[RPBE//r²SCAN+rVV10] a-SiO2 with 4.1 OH/nm², reaction O-H* + O-SiCl3* → (O)2SiCl2* + HCl (later ligand exchange; following O-H* + SiCl4 → O-SiCl3* + HCl; the grafted Si is bonded to one O of the surface), lateral cell area of 1.45 nm² (remark: r2SCAN+rVV10 missed its lab check on barriers; one patch of a glass that a learned potential made): ΔE‡ = 1.38 eV, reverse activation energy from the adsorbed products = 1.26 eV